First-principles data

## cubic ZnAg in Fd-3m, cubic
HSE12 results
bulk modulus: 88 GPa

## Sn3ZnO4 in Pm
r2SCAN+rVV10 results
bulk modulus: 32 GPa